DFT results

Q: What does DFT-r2SCAN give for Gd$_2$BeO$_4$ [Pnma]?
A: The highest magnetic moment on any atom is 6.84 Bohr magnetons, the spontaneous magnetization is 0.00 T and the lowest energy among non-FM spin configurations, referenced to FM is -2 meV per magnetic atom.

Q: What does DFT-PBE give for Rb$_2$NiO$_2$ [I4/mmm]?
A: The formation enthalpy is -1.13 eV atom⁻¹.

Q: What does DFT-PBE give for CaUO$_4$ [R-3m]?
A: The mean atomic volume is 13.0 Å³ per atom.

Task: estimate the DFT-r2SCAN result for KFe3SiO7 [P312].
Answer: formation enthalpy -2.02 eV atom⁻¹